Computed values

- yttrium(III) selenide [No. 70], Gd_Y center, 16g site at (0.12, 0.12, 0.38), under growth conditions most favorable to the defect: r2SCAN+rVV10 with HSE06 band edges defect formation energy with EF halfway between the VBM and CBM 0.08 eV